Computed values

- NbMnB4 [P6/mmm]: r²SCAN hyperbolic spectral bandwidth Δ(ħω) 0.00 eV, average interband contribution to Im(ε) in the 800–2500 nm range 24
- hafnium niobium boride (HfNbB4) [#71]: r²SCAN hyperbolic spectral bandwidth Δ(ħω) 0.00 eV, average interband contribution to Im(ε) in the 800–2500 nm range 30
- Ca-Ir-Sn compound CaIrSn [#189]: r²SCAN hyperbolic spectral bandwidth Δ(ħω) 0.00 eV, average interband contribution to Im(ε) in the 800–2500 nm range 40
- Y-Zn-In compound Y2Zn7In [#115]: r²SCAN hyperbolic spectral bandwidth Δ(ħω) 0.00 eV, average interband contribution to Im(ε) in the 800–2500 nm range 28